DFT results

| crystal | case | functional | remark | PL FWHM (0 K, electron capture, initial charge -1) [eV] |
|---|---|---|---|---|
| monoclinic hafnium oxide | Pd substitutional on Hf, net spin 1 μB at charge -1 and 0 μB at charge -2, in a metastable form at charge -1 | HISS | a lower electronic state was found; such values missed their lab check | 0.55 |